At the rVV10 level, the (001) surface plane of Ca-Rh-Cu compound Ca3RhCu [Pmmn, orthorhombic] (19.4 Å film) (remark: doubtful: it includes the strain energy of another functional's geometry) shows a surface energy of 0.7 J/m2.
According to HISS, the (100) surface of SrPd2InSi [P4/nmm] (8.7 Å film) (remark: doubtful: it includes the strain energy of another functional's geometry) has a surface energy of 0.9 J/m2.
According to PBEsol, the (11-20) In3AlAs2Sb2 surface [P3m1, trigonal] (8.8 Å film) has a surface energy of 0.4 J/m2.
At the r²SCAN+rVV10 level, the (110) surface of Cd2OTe [I-42d] (4.1 Å film) shows a surface energy of 0.4 J/m2.
According to r²SCAN, the (100) Hg2Zn3S4Se surface [I-4m2, tetragonal] (3.9 Å film) has a surface energy of 0.3 J/m2.
At the r²SCAN level, the (001) surface plane of lanthanum aluminum germanide (LaAlGe2) [Cmcm, orthorhombic] (4.7 Å film) shows a surface energy of 0.6 J/m2.
At the r²SCAN level, the (100) surface of SrAu2ZnSn [I-4m2] (8.8 Å film) shows a surface energy of 0.8 J/m2.
At the PBEsol level, the (110) surface plane of Ag-Cu-Zn compound AgCu4Zn5 [P4/mmm, tetragonal] (4.0 Å film) shows a surface energy of 1.3 J/m2.
According to r²SCAN, the (11-20) surface plane of cesium gallium bismuth hydride (CsGaBiH) [P3m1, trigonal] (13.6 Å film) has a surface energy of 0.3 J/m2.
At the HSE06 level, the (100) surface plane of Mn-Pd compound Mn3Pd7 [C2/m, monoclinic] (13.6 Å film) (remark: not the ground state; doubtful: it includes the strain energy of another functional's geometry) shows a surface energy of 1.5 J/m2.
At the PBEsol level, the (010) surface of PtNi2 [C2/m] (5.5 Å film) shows a surface energy of 2.5 J/m2.
At the LDA level, the (010) surface of SrVO3 [P21/m] (7.9 Å film) (remark: doubtful: it includes the strain energy of another functional's geometry) shows a surface energy of 0.9 J/m2.
At the PBEsol level, the (001) surface of YTiF6 [Fm-3m] (8.2 Å film) shows a surface energy of 0.4 J/m2.
According to PBEsol, the (001) surface plane of Zn-In-Ga compound ZnInGa [C2/m, monoclinic] (11.9 Å film) has a surface energy of 0.8 J/m2.
At the PET-OMAD-S (machine-learned potential) level, the (11-20) surface of MgCd2Se2Te [P3m1] (4.4 Å film) shows a surface energy of 0.3 J/m2.
At the HSE06 level, the (010) surface of CoCu4Al5 [C2/m] (6.0 Å film) (remark: doubtful: it includes the strain energy of another functional's geometry) shows a surface energy of 1.6 J/m2.